DFT results

KAuH2F8 [C2/m, no. 12]; r²SCAN; E_above_hull 29 meV/atom; atomisation energy per atom 2.98 eV/atom; density ρ 3.74 g/cc; formation enthalpy with spin-orbit coupling -1.674 eV/atom
CsBaPSe4 [P21/m]; r2SCAN+rVV10; E_above_hull 0.0 meV/atom; atomisation energy per atom 3.74 eV/atom; density ρ 4.49 g/cc